First-principles data

We ran N12 on Ta3VPt8Ni4 (I222) (remark: doubtful: it includes the strain energy of another functional's geometry) and found that its mixing energy relative to TaPt2Ni and VPt2Ni in the I-4m2 structure is 3.893 meV/atom.